RPBE//rev-vdW-DF2 predicts that the reaction SiHCl3* → SiCl3* + H* on Si-terminated tetragonal WSi2(112) precovered with 4.0 N(CH3)2 per nm² (1.24 nm² cell) (remark: the barrier may be too low, as DFT didn't follow the whole path; the reactant is unbound in this method, so this means little) has an energy barrier for the surface reaction from the adsorbed initial state of 1.35 eV.
optB88-vdW//rev-vdW-DF2 gives MeC(NMe)(NHMe)* → MeC(NMe)2* + H* on Co/Si-terminated CoSi2(110) (HMe-amd: N,N'-dimethylacetamidine, Me-amd: N,N'-dimethylacetamidinate) (remark: the same calculation in rev-vdW-DF2 missed its lab check) an energy barrier for the surface reaction from the adsorbed initial state of 0.83 eV and an apparent activation barrier, referenced to the gas-phase reactant of -1.17 eV.
rev-vdW-DF2 predicts that CH3NH2* dissociating to CH3NH* + H* on Al/Cu-terminated η2-CuAl(001) (b < c < a) (remark: this method missed its lab check) has an energy barrier for the surface reaction from the adsorbed initial state of 0.99 eV and an apparent activation barrier, referenced to the gas-phase reactant of -0.36 eV.
r2SCAN+rVV10//rev-vdW-DF2 predicts that the reaction ZrHF3* → ZrF3* + H* on Al-terminated D023-ZrAl3(110) (remark: the same calculation in rev-vdW-DF2 missed its lab check) has an energy barrier for the surface reaction from the adsorbed initial state of 0.80 eV.
RPBE//rev-vdW-DF2 gives MoI4* dissociation to MoI3* + I* on Al/Mo(110) with 14.3 Al atoms/nm² (1.12 nm² cell) an energy barrier for the surface reaction from the adsorbed initial state of 0.25 eV and an apparent activation barrier, referenced to the gas-phase reactant of -2.39 eV.
r2SCAN+rVV10//rev-vdW-DF2 gives the IrF6* → IrF5* + F* elementary reaction on Si-terminated IrSi ((011) facet, axes b < a < c) with an I precoverage of 7.6 per nm² (1.57 nm² cell) (remark: the same calculation in rev-vdW-DF2 missed its lab check on clean surfaces' barriers; the layer rearranges into a higher form than its reference, and a lower one may exist) an energy barrier for the surface reaction from the adsorbed initial state of 0.22 eV.
RPBE//rev-vdW-DF2 gives the reaction Ru(C2H5)Cp(CO)2* → Ru(C2H5)(CO)2* + (Cp)* on Ru(0001) precovered with 5.0 O per nm² (1.59 nm² cell) (remark: the barrier may be too high, as the path starts above the reactants' lowest state; DFT didn't follow the whole path; the reactant is unbound in this method, so this means little) an energy barrier for the surface reaction from the adsorbed initial state of 1.16 eV.
RPBE//rev-vdW-DF2 gives the reaction Ir(MeCp)(chd)* → Ir(chd)* + (MeCp)* on Ir(111) precovered with 7.4 O per nm² (1.61 nm² cell, chd: 1,3-cyclohexadiene) (remark: an adsorbed state may be short-lived; the path may rise further; only an estimate, as no saddle converged; the reactant is unbound in this method, so this means little) an energy barrier for the surface reaction from the adsorbed initial state of 1.20 eV.
r2SCAN+rVV10//rev-vdW-DF2 predicts that SiF3CH3* → CH3* + SiF3* on the Si/Ti-terminated C54-TiSi2(131) surface, indexed with a < b < c (remark: the same calculation in rev-vdW-DF2 missed its lab check; DFT didn't follow the whole path) has an energy barrier for the surface reaction from the adsorbed initial state of 1.08 eV and an apparent activation barrier, referenced to the gas-phase reactant of 0.18 eV.
r2SCAN+rVV10//rev-vdW-DF2 predicts that the reaction EtCpH* → (EtCp)* + H* on Si-terminated NiSi2(111) precovered with 13.0 Si per nm² (1.15 nm² cell, EtCpH: 1-ethylcyclopentadiene) (remark: the same calculation in rev-vdW-DF2 missed its lab check on clean surfaces' barriers; the surface itself rearranges; the barrier may be too high, as the path starts above the reactants' lowest state) has an energy barrier for the surface reaction from the adsorbed initial state of 1.53 eV.
RPBE//rev-vdW-DF2 gives the reaction Mo((CH3)3CN)(N(CH3)2)2* → Mo(N(CH3)2)2* + (CH3)3CN* on Mo/Si-terminated tetragonal MoSi2(110) an energy barrier for the surface reaction from the adsorbed initial state of 1.13 eV.
RPBE//rev-vdW-DF2 predicts that the reaction RuCl2(CO)3* → RuCl2(CO)2* + CO* on Al-terminated RuAl(100) precovered with 13.0 H per nm² (1.07 nm² cell) (remark: the layer rearranges into a higher form than its reference, and a lower one may exist; it may split as it lands; the barrier may be too high, as the path starts above the reactants' lowest state) has an energy barrier for the surface reaction from the adsorbed initial state of 0.71 eV.